We ran HSE06 on free-standing InSe monolayer with an Na adatom (remark: such sites, shapes and spins missed their lab check) and found that its z(Na) − z(outer atomic plane), charge state q = -1 is 1.83 Å and its Q_B(Na) at q = -1 is 0.86 e.

When Na adatom on a freestanding 2H-MoSe2 monolayer is calculated with HSE06 (remark: such sites, shapes and spins missed their lab check), the z(Na) − z(outer atomic plane), charge state q = 0 is 2.13 Å and the Q_B(Na) at q = 0 is 0.88 e.